DFT results

formula & symmetry & case & theory & remark & result & experiment \\
\hline
ZrMo$_3$Se$_2$Te$_6$ & P3m1, No. 156 & - & HSE06 & - & average DOS within approximately ±0.4 eV of the Fermi level 0.140 states/eV per atom & - \\
GeTe & R-3m & - & HSE06 & - & average DOS within approximately ±0.4 eV of the Fermi level 0.066 states/eV per atom & - \\
SrAgI6 & P-1 & - & PBEsol & - & average DOS within approximately ±0.4 eV of the Fermi level 0.373 states/eV per atom; shear modulus (VRH average) 3.77 GPa; Young's modulus E in the Hill approximation 9.95 GPa; highest Γ-point phonon frequency of the simulation cell 162.2 1/cm; Poisson's ratio (Voigt–Reuss–Hill average) 0.319; speed of sound (longitudinal, polycrystalline) 1.745 km/s & - \\
corundum-type V$_2$O$_3$ & R$\bar{3}$c, No. 167 & - & PBEsol+SOC & - & average DOS within approximately ±0.4 eV of the Fermi level 0.782 states/eV per atom; highest spin magnetic moment among all atomic sites 1.147 μB; largest magnitude of the atomic orbital moment μ$_L$ 0.029 μB & ordered moment 1.2 μB (for V) \\
Mn2Fe4Al3In3 & I4/mmm & - & r2SCAN & - & average DOS within approximately ±0.4 eV of the Fermi level 0.530 states/eV per atom; degree of spin polarisation around E$_F$ -44.86 %; highest spin magnetic moment among all atomic sites 3.491 μB & - \\
Ag$_{10}$PtAu & Fmmm, No. 69 & - & r2SCAN+rVV10 & - & average DOS within approximately ±0.4 eV of the Fermi level 0.262 states/eV per atom; excess enthalpy over a mechanical mixture of Pmmm Ag$_5$Pt and Pmmm Ag$_5$Au -3.039 meV/atom & - \\
C14 ZrAl2 & P63/mmc & - & HSEsol+SOC & - & average DOS within approximately ±0.4 eV of the Fermi level 0.267 states/eV per atom & - \\
Ba$_2$La$_2$InGa$_3$Al$_4$ & I4mm, No. 107 & - & r2SCAN & - & average DOS within approximately ±0.4 eV of the Fermi level 0.636 states/eV per atom; shear modulus (VRH average) 22.29 GPa; Young's modulus E in the Hill approximation 54.03 GPa; single-crystal elastic constant C11 85.44 GPa; single-crystal elastic constant C12 3.46 GPa; single-crystal elastic constant C13 19.82 GPa & - \\
L10 MnPd & P4/mmm & - & HISS & - & average DOS within approximately ±0.4 eV of the Fermi level 0.228 states/eV per atom; highest spin magnetic moment among all atomic sites 4.611 μB & MnPd (CuAuI type, P4/mmm): ordered moment 4.4 μB (for Mn, 298 K, neutron diffraction) \\
TiTa$_2$V$_3$N$_6$ & P3m1, No. 156 & same cell size and shape as TiTa$_2$Nb$_3$N$_6$ & r2SCAN & - & average DOS within approximately ±0.4 eV of the Fermi level 0.233 states/eV per atom; degree of spin polarisation around E$_F$ -26.42 %; highest spin magnetic moment among all atomic sites 0.585 μB & - \\
WAlS$_4$ & Cmmm, No. 65 & - & HSE06 & - & average DOS within approximately ±0.4 eV of the Fermi level 0.413 states/eV per atom & - \\
W$_2$Sn$_2$SSe$_7$ & P3m1, No. 156 & - & LAK & - & average DOS within approximately ±0.4 eV of the Fermi level 0.128 states/eV per atom & - \\
AgPt & P4/mmm, No. 123 & 1/1 superlattice & PBEsol & - & average DOS within approximately ±0.4 eV of the Fermi level 0.838 states/eV per atom; polarization-averaged intraband plasma energy 6.904 eV; ω$_p$ (basal plane) 7.618 eV; c-axis unscreened plasma energy 5.189 eV; direction-averaged ρλ 8.256 10⁻¹⁶ Ω m²; resistivity–mean free path product in the basal plane 6.756 10⁻¹⁶ Ω m² & - \\
MnFe$_2$Al$_3$ & Cmmm, No. 65 & - & PBEsol & - & average DOS within approximately ±0.4 eV of the Fermi level 0.777 states/eV per atom; shear modulus (VRH average) 76.79 GPa; Young's modulus E in the Hill approximation 195.9 GPa; highest Γ-point phonon frequency of the simulation cell 383.2 1/cm; highest spin magnetic moment among all atomic sites 2.353 μB; Poisson's ratio (Voigt–Reuss–Hill average) 0.276 & - \\
TaNbW$_2$Mo$_8$ & P$\bar{1}$, No. 2 & (100) plane strained biaxially by +2.4% & rev-vdW-DF2 & - & average DOS within approximately ±0.4 eV of the Fermi level 0.533 states/eV per atom & - \\
HfMoGe & Pnma, No. 62 & (010) plane strained biaxially by +1% & r2SCAN+SOC & - & average DOS within approximately ±0.4 eV of the Fermi level 0.422 states/eV per atom; elastic strain energy 2.784 meV/atom; avg. in-plane stress (+ = tension) 2.678 GPa & - \\
NiAuIn4 & P4/mmm & - & r2SCAN & doubtful & average DOS within approximately ±0.4 eV of the Fermi level 0.392 states/eV per atom & - \\
TaNbAu$_3$ & Cmcm, No. 63 & - & r2SCAN+SOC & - & average DOS within approximately ±0.4 eV of the Fermi level 0.643 states/eV per atom & - \\
Ta$_2$Mo$_2$S$_7$Se & P3m1, No. 156 & - & rVV10 & - & average DOS within approximately ±0.4 eV of the Fermi level 0.356 states/eV per atom; shear modulus (VRH average) 28.60 GPa; Young's modulus E in the Hill approximation 73.11 GPa; single-crystal elastic constant C11 186.7 GPa; single-crystal elastic constant C12 58.99 GPa; single-crystal elastic constant C13 11.35 GPa & - \\
V$_2$MoZn & Immm, No. 71 & - & vdW-DF-cx & - & average DOS within approximately ±0.4 eV of the Fermi level 0.926 states/eV per atom & - \\
Mo$_8$SiGe$_3$ & P422, No. 89 & - & r2SCAN-L & - & average DOS within approximately ±0.4 eV of the Fermi level 0.822 states/eV per atom; excess enthalpy over a mechanical mixture of I4/mcm Mo$_2$Si and I4/mcm Mo$_2$Ge 6.906 meV/atom & - \\
Ga$_2$AlN$_2$As & P3m1, No. 156 & - & PBEsol & - & average DOS within approximately ±0.4 eV of the Fermi level 0.137 states/eV per atom & - \\
Zr$_8$LiPdAg$_2$ & I4/mmm, No. 139 & - & r2SCAN+D3(BJ)-ATM & - & average DOS within approximately ±0.4 eV of the Fermi level 0.668 states/eV per atom & - \\
Co$_2$VSi$_3$ & P$\bar{4}$m2, No. 115 & - & LDA & - & average DOS within approximately ±0.4 eV of the Fermi level 0.460 states/eV per atom & - \\
Ca$_4$Au$_4$AsP$_3$ & Fmm2, No. 42 & - & r2SCAN+SOC & - & average DOS within approximately ±0.4 eV of the Fermi level 0.215 states/eV per atom; excess enthalpy over a mechanical mixture of P$\bar{6}$m2 CaAuAs and P$\bar{6}$m2 CaAuP -0.043 meV/atom & - \\
YCl & C2/m, No. 12 & - & rVV10 & - & average DOS within approximately ±0.4 eV of the Fermi level 1.114 states/eV per atom & - \\
VMn$_2$Cd & Cmmm, No. 65 & - & PBEsol & doubtful & average DOS within approximately ±0.4 eV of the Fermi level 0.719 states/eV per atom; degree of spin polarisation around E$_F$ -26.29 %; highest Γ-point phonon frequency of the simulation cell 286.1 1/cm; highest spin magnetic moment among all atomic sites 2.117 μB & - \\
MgOsO$_4$ & Pnc2, No. 30 & - & PBEsol & - & average DOS within approximately ±0.4 eV of the Fermi level 0.545 states/eV per atom; shear modulus (VRH average) 86.27 GPa; Young's modulus E in the Hill approximation 220.5 GPa; Poisson's ratio (Voigt–Reuss–Hill average) 0.278; speed of sound (longitudinal, polycrystalline) 6.217 km/s; aggregate shear-wave velocity V$_S$ 3.447 km/s & - \\
AgS$_2$ & Pa$\bar{3}$, No. 205 & - & M11-L & - & average DOS within approximately ±0.4 eV of the Fermi level 0.513 states/eV per atom & - \\
SrRu$_2$SiP & I4mm, No. 107 & - & PBEsol & doubtful: it relaxed to a cell whose proportions differ from the given one's by over 8% & average DOS within approximately ±0.4 eV of the Fermi level 0.442 states/eV per atom & - \\
Hf$_3$Ta$_5$V$_4$ & I4mm, No. 107 & - & PBEsol & - & average DOS within approximately ±0.4 eV of the Fermi level 1.311 states/eV per atom; shear modulus (VRH average) 48.93 GPa; Young's modulus E in the Hill approximation 133.5 GPa; highest Γ-point phonon frequency of the simulation cell 264.1 1/cm; excess enthalpy over a mechanical mixture of P4/nmm Ta$_2$V and P4/nmm Hf$_2$V 42.09 meV/atom; Poisson's ratio (Voigt–Reuss–Hill average) 0.364 & - \\
Nb$_3$WO$_8$ & Pm$\bar{3}$m, No. 221 & uniaxially strained by +0.8% along [111] & LDA & - & average DOS within approximately ±0.4 eV of the Fermi level 1.017 states/eV per atom; elastic strain energy 0.243 meV/atom; σ (uniaxial, tension positive) 1.141 GPa & - \\